First-principles data

| Formula | Case | Functional | Remark | Standard ΔG at 25 °C [kJ/mol] |
|---|---|---|---|---|
| aqueous conversion of [Rh(C3H2O4)(H2O)4]⁺ (octahedral, singlet, ligand bound by 2 carboxyl O) to [Rh(C3H3O4)(OH)(H2O)4]⁺ (octahedral, singlet, ligand bound by 1 carboxyl O, protonated at carboxyl O) | balanced by liquid water; ligand, in any protonation state: malonate | PBE0-D3(BJ)/SMD//B3LYP-D4 with no outer waters | not checked against measurements | 24.2 |